HSE06 (relaxed in HSE06) run on O-site F dopant in amorphous InGaZnO (In/Ga/Zn = 1/1/4), O site originally coordinated by Ga (1.82 Å) and two Zn (1.89, 1.92 Å), EF at the CBM, referenced to ½F2 and ½O2 (remark: a learned potential made the glass; not checked against measurements; one site in one model) finished: formation energy (charge +1) = -0.55 eV, formation energy (charge -1) = 1.69 eV
RPBE ΔSCF on r2SCAN+rVV10 geometries run on Mo(110) surface with a 1/2 ML (2×1) oxygen overlayer in threefold sites, surface Mo atom (bonded to H, O and 10 Mo; 1.1 Å below the adsorbate-free surface's top heavy atom) beside intact adsorbed SiH4, at a coverage of 0.89/nm² (remark: its lab check passed, but had no case like this; at best metastable, as a reacted form is lower) finished: core-level Mo 3d5/2 binding energy (from the Fermi level, calibrated to one measured line) = 228.00 eV, core-level Mo 3d5/2 binding-energy shift (relative to the substrate's own line) = 0.11 eV
r2SCAN+rVV10 run on 4H-SiC(0001) surface with each topmost Si atom terminated by one H, band of the torsion of CH3 bonded to Si (2 modes per cell) at the reacting site after the step Si-H* + SiMe3(NMe2) → Si-SiMe3* + HNMe2, supercell cross-section 1.0 nm² (remark: not checked against measurements; the product may have lower forms; less sure, as it couples to atoms that were held) finished: infrared intensity (per cell, field normal to the surface) = 0.2 km/mol
r2SCAN+rVV10 run on vacuum-separated HfO2 (101) slab containing 6 cation planes and constructed from the non-centrosymmetric orthorhombic structure (space group Pca2_1), c as polar axis, F⁻ bound to the positive polar surface and F on O sites of the negative one, areal density 1 per 36 Å² each (remark: not checked against measurements; the k-mesh can miss a band edge) finished: ionisation energy (polarization's positive face) = 7.11 eV, ionisation energy (polarization's negative face) = 7.52 eV, electron affinity (polarization's positive face) = 2.72 eV, electron affinity (polarization's negative face) = 3.12 eV, computed band gap (counting any surface states) = 4.39 eV
harmonic transition-state theory on RPBE//rev-vdW-DF2 run on the reaction MoCl5* + H* → MoCl4* + HCl* on Si-terminated tetragonal MoSi2(112) (remark: only an estimate, as no saddle converged) finished: log10 of the forward rate constant in s⁻¹ (200 °C, per site at unit coverages) = -4.8, log10 of the forward rate constant in s⁻¹ (300 °C, per site at unit coverages) = -1.5, log10 of the forward rate constant in s⁻¹ (400 °C, per site at unit coverages) = 0.8, log10 of the backward rate constant in s⁻¹ (300 °C, per site at unit coverages) = 5.0
HSE06 ΔSCF on r2SCAN+rVV10 geometries run on bare α-Al2O3(0001), surface Al atom (bonded to 3 O, and to O of the adsorbate; 0.3 Å above the adsorbate-free surface's top heavy atom) beside intact adsorbed Si(OEt)4, coverage 0.73 per nm² (remark: its lab check passed, but had no case like this) finished: core-level Al 2p3/2 binding-energy shift (relative to the substrate's own line) = -0.06 eV
PBEsol + non-self-consistent spin-orbit coupling on rescaled r2SCAN geometries run on Ru2Si (space group Pnma), free-standing 0.44 nm thick (100) film, 10 atomic layers, both faces Ru-terminated and cut 0.18 Å above the next Si layer, 300 K, current along [010] (remark: not checked against measurements; functionals differ widely on its moments) finished: ballistic conductance per width (Fermi level shifted by -0.2 eV) = 5.36 G₀/nm, ballistic conductance per width (Fermi level shifted by -0.1 eV) = 5.04 G₀/nm, ballistic conductance per width (Fermi level shifted by +0.1 eV) = 4.31 G₀/nm, ballistic conductance per width (Fermi level shifted by +0.2 eV) = 3.38 G₀/nm
HSE06-D3(BJ)//r2SCAN+rVV10 run on SiOCH, modeled as methylated amorphous SiO2 with 2.8 Si-CH3 and 1.4 OH per nm², butyl(dimethylamino)dimethylsilane adsorbed, simulation cell cross-section 1.45 nm² (remark: not checked against measurements; one patch of a glass that a learned potential made; the slab may have a lower form) finished: molecular adsorption energy (negative if bound) = -1.14 eV
ωB97M-V//ωB97X-D3(BJ) run on gaseous Ir(NMe2)2⁺, triplet, cation of: bis(dimethylamido)iridium (remark: the singlet is spin-contaminated, so the true gap is probably about twice this; a ground state's spin is unsure) finished: electronic energy of the singlet relative to the triplet = 0.06 eV
rev-vdW-DF2//r2SCAN+rVV10 run on F-adsorbed cubic TaN(100) (θ = 7.8 F/nm², initially adsorbate-free surface), 0.77 nm^2 surface supercell (remark: r2SCAN+rVV10's magnetism here may be an artefact; the starting surface has a lower form) finished: work function = 6.45 eV, change in work function from the unmodified surface = 2.94 eV
transition-state theory on rev-vdW-DF2//r2SCAN+rVV10 (no better than guessing on published processes) run on Cu2O(100) at a bridging OH coverage of 5.6 nm⁻² (a proxy for the native oxide on Cu) versus amorphous SiO2 at a surface OH coverage of 4.1 nm⁻², initial uptake of tricarbonyl(trimethylenemethane)ruthenium after the inhibitor trimethoxy(propyl)silane (100 Pa; a layer with a one-molecule gap in each cell wherever it stays), precursor pressure at the surface 10 Pa (remark: this method missed its lab check on sticking probabilities; first steps on ideal surfaces, not a film's selectivity; one patch of a glass that a learned potential made; the limits are for a further step that takes 1 s or no time; the reference surface relaxed to a lower form; the slab has a lower form; this approach missed its lab check on selectivity; uptake on oxidised Cu may be too low) finished: lower limit of log10 of the uptake rate on oxidised Cu over that on SiO2 (150 °C) = -7.6, lower limit of log10 of the uptake rate on oxidised Cu over that on SiO2 (250 °C) = -7.0, lower limit of log10 of the uptake rate on oxidised Cu over that on SiO2 (350 °C) = -5.8, upper limit of log10 of the uptake rate on oxidised Cu over that on SiO2 (150 °C) = -1.4, upper limit of log10 of the uptake rate on oxidised Cu over that on SiO2 (250 °C) = 1.2, upper limit of log10 of the uptake rate on oxidised Cu over that on SiO2 (350 °C) = 3.2
r2SCAN+rVV10 run on PH3 adsorbate on a clean GaN(10-10) substrate, molecular adsorption, coverage 1.01 nm⁻² finished: deformation energy of the surface = 0.19 eV, deformation energy of the adsorbate = 0.12 eV, interaction energy of the deformed adsorbate and surface = -1.35 eV, nonlocal dispersion term of the adsorption energy = -0.19 eV, zero-point energy change on adsorption = 0.09 eV, highest harmonic wavenumber of the adsorbate = 2497 cm-1
RPBE run on the Ta-terminated rock-salt TaN(111) / fcc Rh(111) junction, listed from the bottom up, matched at 3:4 surface cells, strained by up to 0.1%, each crystal's close-packed rows turned from the last one's by 30° (remark: the same calculation in r2SCAN missed its lab check; an idealized interface) finished: work of adhesion (between the lower TaN and the upper Rh) = 5.10 J/m²
B2GP-PLYP-D3(BJ)//ωB97X-D3(BJ) run on gas-phase dissociative electron attachment e⁻ + NEtMe2 → NEtMe⁻ + CH3, parent molecule: ethyldimethylamine (remark: not checked against measurements) finished: thermochemical threshold energy at 0 K = 2.58 eV
RPBE on rescaled PBEsol geometries run on TiN (space group Fm-3m), densely packed B-step with triangular microfacets on the N termination of the (111) surface, 1 ML step without reconstruction, from vicinal (331) (w_terrace = 6.0 Å), 2nd most stable step-edge termination at mid-range μ in PBEsol, CN_min = 2 (N), ΔN_N = +0.33 per period referenced to bulk and terraces (remark: the same calculation in r2SCAN+rVV10 missed its lab check; a single point with large forces left, so relaxing it would change the energy; may include a rearrangement that the flat terrace's cell can't make; the unreconstructed terrace may be unstable against steps) finished: step formation energy per period (chemical potentials midway between the pure elements' limits) = 1924 meV, step formation energy per length (chemical potentials midway between the pure elements' limits) = 635.5 meV/Å, step formation energy per period (Ti-rich, at pure Ti's chemical potential) = 2435 meV, step formation energy per period (N-rich, at pure N's chemical potential) = 1412 meV
transition-state theory on rev-vdW-DF2//r2SCAN+rVV10 run on amorphous TiO2 with 4.1 OH/nm², reaction O-H* + Ru(tmm)(CO)3 → O-Ru(CO)3(tmm·H)* (Ru(tmm)(CO)3 = tricarbonyl(trimethylenemethane)ruthenium) at a full inhibitor layer of aniline (bound by aniline + OH* → C6H6N* + H2O; 2.7 per nm²), 10 Pa gas pressure, 1.46 nm² cell (remark: not checked against measurements; an unconfirmed saddle; one patch of a glass that a learned potential made; other bonds change too; with estimated vibrations) finished: log10 of the net rate per site in s⁻¹, ignoring competing reactions (150 °C) = -11.1, log10 of the net rate per site in s⁻¹, ignoring competing reactions (250 °C) = -9.2, log10 of the net rate per site in s⁻¹, ignoring competing reactions (350 °C) = -7.9
r2SCAN ΔSCF run on Ge, nitrogen–vacancy pair, at the measured lattice, charge -3, atom: N with 3 Ge at 1.95 to 1.96 Å, part of the defect (remark: such values missed their lab check; one k-point can split like atoms by about 0.3 eV) finished: initial-state part of the N 1s shift (relative to N on Ge's site at charge -1) = -0.08 eV
HSE06 ΔSCF run on Al2O3/In0.5Ga0.5As(001) stack (cation-terminated substrate), Ga atom (bonded to 1 O at 1.80 Å and 2 As at 2.42 to 2.50 Å; 0.0 Å from the defect's centre; 0.9 Å into the In0.5Ga0.5As from the interface) at a Ga dangling bond (backed by two As and one O) (charge +1; 0.9 Å into the In0.5Ga0.5As from the interface) in a stack (remark: atoms' shifts narrowly missed their lab check; one small model of the interface; the alloy is an ordered stand-in) finished: core-level Ga 2p binding-energy shift (relative to the same atom without the defect) = 1.24 eV
DD-r2SCAN run on A-type La2O3, substitutional zinc on the lanthanum site, total magnetization (μB): 3 for q = +2, 2 for q = +1 (remark: the same atoms are lower as another defect; the spin is unsure; the host also self-traps holes; such values missed their lab check) finished: vertical photoionization energy (hole release from charge +2) = 2.22 eV
rev-vdW-DF2 run on Ta monomer on bare AlN(10-10) (remark: the same calculation in r2SCAN+rVV10 missed its lab check on metal adatoms) finished: adsorption energy from the free atom (negative if bound) = -4.809 eV
PBEsol ΔSCF on r2SCAN+rVV10 geometries run on bare RuAl(110), surface Al atom (bonded to 6 Ru and 4 Al, and to Cl of the adsorbate; 0.1 Å below the adsorbate-free surface's top heavy atom; one of 2 alike) beside reacted InCl3 (split into ClIn (on Ru) and 2 × Cl (on Al and Ru)), coverage 1.00 per nm² (remark: its lab check passed, but had no case like this; its calibration, in a metal, may not carry over; other products may be lower) finished: core-level Al 2p3/2 binding energy (from the Fermi level, calibrated to one measured line) = 72.31 eV
PBEsol + Boltzmann transport with a constant mean free path run on filled beta-Mn-type Mo3Pd2N, r²SCAN geometry (remark: the same calculation in r2SCAN missed its lab check; the mean Hall coefficient's sign depends on the scattering that is assumed) finished: ordinary weak-field Hall coefficient at 295 K (negative if electron-like) = -0.512 ×10⁻¹⁰ m³/C
HSE06 run on wurtzite AlN with Li on 16.7% of the cation sites and V on 16.7% of the cation sites, stress-free, one quasi-random Al32Li8V8N48 cell, single domain (remark: not checked against measurements; only r2SCAN+rVV10 found the lowest electronic state) finished: elastic constant C11 = 295 GPa, elastic constant C12 = 120 GPa, elastic constant C13 = 94 GPa, elastic constant C33 = 172 GPa, elastic constant C44 = 92 GPa
PBEsol run on charge-compensated La/Al co-doped polar orthorhombic HfO2 (Pca2_1) with La on 3.12% and Al on 3.12% of cation sites and vacancies on 1.56% of O sites, unstressed, disorder represented by a single Hf30LaAlO63 quasirandom cell (remark: not checked against measurements) finished: Hill bulk modulus = 195 GPa, Hill shear modulus = 104 GPa
optB86b-vdW run on parallel-stacked bilayer MoSe2 in AbA BcB registry, ε_biaxial = -1%, registry given bottom first, anions in caps (remark: not checked against measurements) finished: valence band maximum relative to the vacuum above = -5.415 eV, conduction band minimum relative to the vacuum above = -4.148 eV
RPBE//rev-vdW-DF2 run on dissociation of adsorbed O2 into 2 O adatoms on Ru(0001) at a Cp coverage of 1.9 nm⁻², cell cross-section 1.59 nm^2 (remark: any barrier to entering the layer is left out; the saddle is mainly another motion than the bond's breaking) finished: energy of the transition state relative to the gas-phase reactant = -1.38 eV
rev-vdW-DF2 on r2SCAN+rVV10 geometries run on one Ni atom on free-standing monolayer h-BN with a single B vacancy whose 3 rim atoms are replaced by O (remark: not checked against measurements; an electronic state is unsure; assumes that the spin changes freely) finished: barrier to pass through the sheet from where it lands = 0.72 eV
HSE06 run on GaAs, substitutional oxygen on the arsenic site paired with a gallium vacancy, charge 0, spin 1, about Cs symmetry, nucleus: As with 3 Ga at 2.44 to 2.47 Å, 3.61 Å from the atom with the most spin (remark: the isotropic part lacks core polarization; in a test radical the isotropic part was over 25% off the all-electron value) finished: isotropic ⁷⁵As hyperfine coupling a = 261 MHz, axial ⁷⁵As hyperfine coupling b (A∥ = a + 2b) = 59.6 MHz
LAK on r2SCAN geometries run on amorphous oxide of In and Ga in the atomic ratio 1:1, O atom (bonded to 2 In and 1 Ga; 3.83 Å from the defect) at interstitial H (charge -1; as H on metal; nearest metals Ga at 1.6 Å, In at 1.9 Å, Ga at 2.7 Å, In at 2.9 Å and Ga at 3.0 Å) (remark: such values missed their lab check; a learned potential made the glass; usually not the lowest form at this charge) finished: quadrupole coupling C_Q of ¹⁷O = 5.05 MHz
DD-RSH-CAM run on AlAs, interstitial molybdenum (remark: a lower state may be missing; this method missed its lab check) finished: lowest stable charge = 0.00 e
r2SCAN run on Hf2Si (space group I4/mcm), interstitial nitrogen finished: relaxation volume (192-site supercell) = 9.3 Å³, distance from the defect atom to the nearest Hf atom = 2.04 Å
PBEsol ΔSCF on r2SCAN+rVV10 geometries run on Si(100)-(2×1), with one H on each dimer atom, Hf atom (in C12H30HfN3; bonded to 3 N, and to Si of the surface) of the adsorbed product of the step Si-H* + Hf(NEt2)4 → Si-Hf(NEt2)3* + HNEt2, coverage 0.85 per nm² (remark: its lab check passed, but had no case like this; its calibration, in a metal, may not carry over; the product may have lower forms; less sure for a transition metal in a compound) finished: core-level Hf 4f7/2 binding energy (from the vacuum level of the adsorbate-free surface, calibrated to one measured line) = 19.81 eV